Calculated properties

| Compound | Symmetry | Case | Theory | Remark | Result |
|---|---|---|---|---|---|
| gas-phase dissociation ZnH(SMe)⁺ → ZnH + SMe⁺ (rearranged) | - | - | ωB97M-V//ωB97X-D3(BJ) | not checked against measurements | dissociation energy at 0 K 2.46 eV |
| surface step AlH(CH3)2(ads) → AlH(CH3)(ads) + CH3(ads) on Al/Ni-terminated NiAl(110) with a preadsorbed CH2CHCH2 coverage of 3.2 nm⁻² | - | surface cell area 0.94 nm² | optB88-vdW//rev-vdW-DF2 | the same calculation in rev-vdW-DF2 missed its lab check on clean surfaces' barriers; the saddle has no imaginary mode on a rigid slab | activation barrier from the adsorbed reactant 0.38 eV; reverse activation barrier from the separately adsorbed products 0.17 eV; energy of the transition state relative to the gas-phase reactant -1.37 eV; energy of the transition state less that on the clean surface, both relative to the gas -0.07 eV |
| O vacancy with added H near the interface of monoclinic HfO2(001) on amorphous SiO2 | - | 2.5 Å from interface 1 in m-HfO2 | r²SCAN | one site in one model; includes a wider rearrangement of the stack; not checked against measurements | binding energy (positive if bound) relative to a free H atom (charge -1 before and after) 3.13 eV; binding energy (positive if bound) relative to a free H atom (Fermi level at the CBM of monoclinic HfO2) 3.13 eV |
| interstitial carbon near the interface between amorphous HfO2 and the underlying amorphous InGaZn4O7 | - | 1.1 Å into the amorphous InGaZn4O7 from interface 2, bonded to 3 O at charge +4, bonded to 1 In + 2 O at charge 0 | HISS | one site in one model; not converged with the cell's size; an unsure charge correction; its depth differs with its charge; the same calculation in HSE06 missed its lab check | effective correlation energy U (charge +3) -2.34 eV |
| Pd substituting for one Si atom at a depth of 1.6 Å in Ni/Si-terminated NiSi(010) | - | c > a > b cell setting | RPBE on rescaled rev-vdW-DF2 geometries | the same calculation in rev-vdW-DF2 missed its lab check on pure metals; a host atom moved far off its site | substitution energy (Pd taken from solid Pd, Si returned to solid Si) 0.58 eV; segregation energy (from the like site 5.0 Å deep, negative if this site is favored) -0.78 eV |
| 3C-SiC | - | Zn atom occupying a Si lattice site (Zn_Si), 3C polytype, charge 0, spin 1, about C3v symmetry, nucleus: Si with 4 C at 1.87 to 1.90 Å, 1.87 Å from the atom with the most spin, mean of 6 alike | DD-PBE0 on HSE06 geometries | - | net spin on the atom (in its Voronoi cell) 0.009 electrons |
| Br-passivated 2×1 Si(100) surface with each dimer atom capped by a single Br | - | one impact of a neutral 25 eV Xe atom, incidence normal to the surface, impact site 0.1 Å from the uppermost Si atom, passing 0.77 Å from Br sitting 2.1 Å above the top and 0.10 Å from Si sitting at the top, target at 0 K, taken at the strongest force on the projectile | r²SCAN | not checked against measurements; one trajectory, not a mean | potential energy (relative to the slab at rest and the projectile far away) 9.86 eV |
| a-SiO2 with 2.1 OSiMe3/nm² and 2.1 OH/nm² | - | etch step (*O)3Si(OSi(CH3)3) + HF(g) + H2O(g) → (*O)2SiF(OSi(CH3)3) + *OH + H2O(g) (HF breaking the Si-O back bond, with H2O as the proton's relay), initial d(Si-O) = 1.59, 1.61, 1.65, 1.65 Å at the reacting Si, 1.61 Å bond broken, cell area 1.45 nm² | r²SCAN+rVV10 | one patch of a glass that a learned potential made; one site of one small amorphous model | zero-point correction to the co-adsorption energy of both molecules before reaction 0.18 eV; zero-point correction to the reaction energy (from the separated reactants to the separated products) 0.09 eV |
| reaction Ru(Me-amd)2(CO)2(g) + 1/2 CH3OH(g) → Ru(s) + 4 HCN(g) + 5/2 CO(g) + 4 CH4(g) | - | Me-amd: N,N'-dimethylacetamidinate | ωB97M-V with measured sublimation enthalpies | this method missed its lab check | reaction enthalpy at 298 K 3.22 eV |
| cubic diamond (C) | - | substitutional Sn paired with a monovacancy (Sn_C–V_C), charge +1, spin 1/2, about C2h symmetry, nucleus: C with 4 C at 1.51 to 1.55 Å, 1.51 Å from the atom with the most spin, mean of 2 alike | r²SCAN on HSE06 geometries | in a test radical the isotropic part was over 25% off the all-electron value | isotropic ¹³C hyperfine coupling a -8.81 MHz; axial ¹³C hyperfine coupling b (A∥ = a + 2b) 0.80 MHz |
| amorphous HfOF2 | - | reaction Hf* + 4 F* + Hacac(g) → Hf vacancy + HfF3(acac)(g) + HF(g) at a top Hf atom (originally bonded to 6 F), 1.39 nm² cell | HSE06-D3(BJ)//r²SCAN+rVV10 | r2SCAN+rVV10 missed its lab check on which materials etch; one site of one small amorphous model | overall reaction energy per atom removed 2.25 eV |
| the reaction CH3CH2I* → CH2CH2I* + H* on Ir(111) precovered with 3.1 acac per nm² | - | 1.61 nm² cell, acac: acetylacetonate | harmonic transition-state theory on rev-vdW-DF2 | this method missed its lab check on clean surfaces' barriers; the layer rearranges into a higher form than its reference, and a lower one may exist; an adsorbed state may be short-lived; the layer rearranges into a lower form than its reference; the layer has a lower arrangement that the search missed; the barrier may be too high, as the path starts above the reactants' lowest state; the search may have missed a lower arrangement of the layer | log10 of the backward rate constant in s⁻¹ (300 °C, per site at unit coverages) 1.3 |
| m-ZrO2(-111) fluorinated to 18.0 F atoms/nm² | - | recoil ejection of O from the surface, 25° off-normal (outward) kick at a random open azimuth on the O atom 1.89 Å under the highest atom, 3-fold O-Zr bonded to the surface, 1.33 nm² surface cell at 0 K | PBEsol on r²SCAN geometries | not checked against measurements | frozen-atom removal energy (to take neutral O far away with every atom frozen) 9.85 eV |
| fluorinated anatase TiO2(101) with an F coverage of 10.3 nm⁻² | - | reaction Ti(Me2amd)2* + F* + H(Me2amd)(g) → Ti(Me2amd)3* + HF(g) (Me2amd = N,N'-dimethylacetamidinate) at a top Ti atom (originally bonded to 4 O and 2 F), 1.16 nm² surface cell | RPBE//r²SCAN+rVV10 | not checked against measurements; a state may be metastable; crowded by its periodic images | reaction energy of the ligand's uptake 1.93 eV |
| prereactive complex in the gas-phase abstraction reaction of IrH(CO)4 with NH2 forming Ir(CO)4 and NH3 | - | spin multiplicity 2 | PW6B95-D3(BJ)//ωB97X-D3(BJ) | not checked against measurements; strong spin-orbit coupling is left out | enthalpy at 298 K relative to the separated reactants -7.9 kJ/mol |
| hydroxylated rutile SnO2(110), 4.7 OH_t and 4.7 OH_b per nm² | - | surface Sn atom (bonded to 6 O, and to Zn of the adsorbate; 2.1 Å below the adsorbate-free surface's top heavy atom) beside the adsorbed product of the step O-H* + O-ZnEt* → (O)2Zn* + C2H6 (earlier: ZnEt2 binds at O-H and loses Et as C2H6), adsorption density 0.78 nm⁻² | r²SCAN ΔSCF on r²SCAN+rVV10 geometries | its lab check passed, but had no case like this; the product may have lower forms | core-level Sn 3d5/2 binding-energy shift (relative to the substrate's own line) -0.15 eV; initial-state part of the Sn 3d5/2 shift (relative to the substrate's own line) -0.30 eV; final-state (screening) part of the Sn 3d5/2 shift (relative to the substrate's own line) 0.15 eV |
| InP (F-43m) with Y replacing 3.12% of the In atoms (6.1×10²⁰ cm⁻³) | - | ordered neutral dopants, r2SCAN+rVV10 lattice parameters of the pristine host, spin-orbit coupling neglected | r²SCAN | not checked against measurements | number of free carriers per dopant in the host's bands 0.00 |
| gaseous RuBr(CO)2 | - | name: bromodicarbonylruthenium | binary-encounter-Bethe (BEB) theory on Hartree-Fock orbitals with an ωB97M-V threshold | not checked against measurements | total electron-impact ionization cross section at 10 eV 0.0579 Å²; total electron-impact ionization cross section at 12 eV 0.735 Å² |
| amorphous InZnO_x (In/Zn = 5/1) | - | O atom (neighbours Zn at 1.97 Å (which has 4 O), In at 2.10 Å (5 O), Zn at 2.10 Å (4 O), In at 2.33 Å (6 O); 1.61 Å from the defect) at an O vacancy (charge +2; the missing O was bonded to 1 In and 2 Zn; nearest metals Zn at 2.0 Å, Zn at 2.1 Å, In at 2.3 Å, Zn at 3.2 Å and In at 3.6 Å) | r²SCAN with half a core hole | such values missed their lab check; a learned potential made the glass | shift of the onset of the O K-edge absorption (relative to the same atom without the defect) 0.18 eV; shift of the centroid of the O K-edge absorption (relative to the same atom without the defect) 0.82 eV |
| H interstitial in amorphous In-Ga-Zn-O (In:Ga:Zn = 1:3:6) | - | model 8 (154 atoms/cell) | r²SCAN + transition-state theory | a learned potential made the glass; the activation energy is too high, to judge by measurements | log10 of the diffusivity's Arrhenius prefactor in cm²/s (charge +1, 100 to 400 °C) -0.9 |
| the gas-phase ion-pair formation e⁻ + PdMe2(PMe3) → PdMe2⁻ + PMe3⁺ + e⁻ | - | - | r²SCAN-D4//ωB97X-D3(BJ) | not checked against measurements | thermochemical threshold energy at 0 K 8.38 eV |
| aqueous reaction H3PO4 + In(OH)2(OInCl2(H2O))(H2O) → P(O)(OH)2(OInCl2(H2O)) + In(OH)3(H2O) | - | in pure water, 1 M undissociated molecules, continuum solvation only | ωB97M-V/SMD//B3LYP-D4 | checked against only a few measurements | Gibbs energy of reaction at 25 °C 1.4 kJ/mol; electronic energy of reaction 7.6 kJ/mol |
| Ge(110) with a single hydrogen atom chemisorbed on each first-layer germanium atom | - | etch step (*Ge)(*GeH)2GeCl + H2O(g) → (*Ge)(*GeH)GeCl(OH) + *GeH2 (H2O breaking the Ge-Ge chain bond), 1.36 nm² surface cell | r²SCAN+rVV10 | its k-points omit Γ, so the gap may be too wide | highest occupied level of the slab (before the step, relative to vacuum) -5.20 eV; lowest unoccupied level of the slab (before the step, relative to vacuum) -3.07 eV |
| zinc-blende GaP | - | interstitial F atom (F_i), defect charge of -1 | r²SCAN + T-matrix | not checked against measurements; the defect's scattering is probably a little low; a charged defect's resonance can depend on the cell's size | lowest resonant phonon-scattering frequency (sharp or broad, from the scattering phase shifts) 2.3 THz |
| As dangling bond (backed by two Ga and one In) with O in place of the As near the interface of Al2O3 on In0.5Ga0.5As(110) | - | 0.6 Å deep in In0.5Ga0.5As, from interface 1 at its top (110) face bordering Al2O3 | r²SCAN | one site in one model; one charge is only metastable; the same calculation in HSE06 missed its lab check | transition level above valence band of In0.5Ga0.5As (+1/0) -0.74 eV |
| amorphous GaZnO_x (Ga/Zn = 2/1) | - | O atom (bonded to 3 Ga; to 2 Ga and 2 Zn without the defect; 1.74 Å from the defect) at an O vacancy (charge +2; the missing O was bonded to 3 Ga; nearest metals Ga at 2.0 Å, Ga at 2.5 Å, Ga at 3.1 Å, Ga at 3.5 Å and Ga at 3.5 Å) | r²SCAN | such values missed their lab check; a learned potential made the glass | quadrupole coupling C_Q of ¹⁷O 5.17 MHz; field-gradient asymmetry η 0.67 |
| the reaction Cu(CF3C(O)CC(CF3)O)(cod)* → Cu(cod)* + CF3C(O)CC(CF3)O* on Al/Cu-terminated θ-CuAl2(101) | - | cod: 1,5-cyclooctadiene | rev-vdW-DF2 | this method missed its lab check; the saddle has no imaginary mode on a rigid slab | activation barrier from the adsorbed reactant 0.21 eV |
| HfO2 | Pca21 | C on O's site next to N on O's site, in its lowest form at each charge | HSE | the supercell may bias an open shell's anisotropy; not checked against measurements | transition level above the valence band top at a hydrostatic volume change of -1.5% (+1/0) 3.477 eV; transition level above the valence band top at a hydrostatic volume change of +1.5% (+1/0) 3.562 eV; transition level above the valence band top at -2% biaxial strain in the (001) plane (+1/0) 3.563 eV; transition level above the valence band top at +2% biaxial strain in the (001) plane (+1/0) 3.510 eV; transition level above the valence band top at -1% strain under uniaxial stress along [100] (+1/0) 3.508 eV; transition level above the valence band top at +1% strain under uniaxial stress along [100] (+1/0) 3.527 eV |
| β-Si3N4(0001) with 6.0 NH2 and 6.0 NH per nm² | - | etch step (*N)GeF3 + HF(g) → *NH + GeF4(g) (HF breaking the last Ge-N back bond; once the site has reacted with 2 HF; Ge in place of the reacting Si atom; the site also has a dative bond to *NH; the site also has a dative bond to *NH2), 1.50 nm² cell | HSE06-D3(BJ)//r²SCAN+rVV10 | r2SCAN+rVV10 missed its lab check on barriers; a higher saddle may lie on the way; other bonds change too; the by-product is still bonded; the reference surface relaxed to a lower form | reverse barrier (from the adsorbed products) 1.87 eV |
| HfZrO4 | Pc | C atom occupying an O lattice site paired with an Y atom occupying a Hf lattice site (C_O–Y_Hf), polar orthorhombic phase, alternating Hf/Zr (001) layers, charge state 0, S = 1/2, O site coordinated by 2 Hf and 2 Zr (average distance 2.19 Å), approximately C1 symmetry | r²SCAN on HSE06 geometries | this charge is never the stable one | net spin on all the C atoms 0.65 electrons; net spin on all the Hf atoms 0.07 electrons; net spin on all the O atoms 0.24 electrons; net spin on all the Y atoms 0.03 electrons; net spin on all the Zr atoms 0.01 electrons |
| Ge-O bond breaking by H3PO4(aq) in SiGe modeled as a Ge(SiH3)3-OH cluster | - | with 3 extra water molecules treated explicitly, 1 mol L⁻¹ etchant, direct pathway involving no adduct | ωB97M-V/C-PCM//B3LYP-D4 | this method missed its lab check | Gibbs energy of the reactant complex relative to the separated reactants (25 °C) 14.9 kJ/mol; Gibbs energy of the transition state relative to the separated reactants (Ge-O forms, Ge-O breaks and 2 H transfers, 25 °C) 58.5 kJ/mol; Gibbs energy of the product complex relative to the separated reactants (25 °C) -0.7 kJ/mol |
| bond scission in SiBr2Cl* yielding SiBr2* + Cl* on Si-terminated HfSi(210) (axes chosen so that b < c < a) | - | - | harmonic transition-state theory on RPBE//rev-vdW-DF2 | - | log10 of the forward rate constant in s⁻¹ (200 °C) 11.0; log10 of the forward rate constant in s⁻¹ (300 °C) 11.3; log10 of the forward rate constant in s⁻¹ (400 °C) 11.5; log10 of the backward rate constant in s⁻¹ (300 °C, per site at unit coverages) 8.1 |